Simulation summary

La1 Te6 Y1, neutral tellurium vacancy defect (v_Te) (next to 2 La and 4 Te) in a sheet, 32-atom cell / DFT-PBEsol / electronic density of states near the Fermi level (within about 0.4 eV): 0.249 states/eV per atom
ordered CdSe0.2Te0.8 (Cm, monoclinic), sulfur on the tellurium site (S_Te) (site 3 of 4), 1 in 12 / MACE-MPA-0 (machine-learned potential) / ΔE_sub: -0.20 eV
ordered Hf0.25Zr0.75O2 (P-42m, tetragonal), neutral zirconium vacancy defect (v_Zr) (site 1 of 2), 24-atom cell / DFT (LDA) / net μ_spin per cell: 4 μB / highest spin moment of any atom: 0.664 μB
fluorite-type BaF2, yttrium on the barium site (Y_Ba), 1 in 8 / DFT (LDA) (remark: doubtful: it includes the strain energy of another functional's geometry) / ΔE_sub: 1.33 eV
3R-MoSe2 / PBE+D3(BJ) / V/N: 19.6 Å³/atom
ordered MoSe0.5S1.5, isolated sheet / GFN1-xTB (tight binding) / direction-averaged hole mass m_h (harmonic mean): 1.356 m₀
In2AlSb3 (P3m1), (11-20) surface, 6.7 Å film / DFT-PBE / IP: 4.63 eV
Ga1 N6 Sc5 (C2/m, monoclinic), tin on the scandium site (Sn_Sc) (site 1 of 3), 1 in 10 / PET-OMat-S (machine-learned potential) / ΔE_sub: 5.27 eV
Pd1 S6 W1 Zr1 (Cm, monoclinic), chlorine on the sulfur site (Cl_S) (site 3 of 6), 1 in 18 / MACE-MPA-0 (machine-learned potential) (remark: doubtful: it includes the strain energy of another functional's geometry) / ΔE_sub: -1.03 eV
Ba1 O12 Pb1 Sn4 Sr2 (P4/mmm, tetragonal) / DFT (LDA) (remark: doubtful: it includes the strain energy of another functional's geometry) / formation enthalpy: -2.34 eV per atom
gamma-TiAl, (101)-oriented surface, 9.2 Å film / PET-MAD-S 1.6 (machine-learned potential) / surface energy γ: 1.87 J/m^2
SbNbS4 (P-6m2), Br substituting for S (next to 3 Sb), 1 in 16 / DFT-PBE (remark: doubtful) / electronic density of states near the Fermi level (within about 0.4 eV): 0.538 states/eV per atom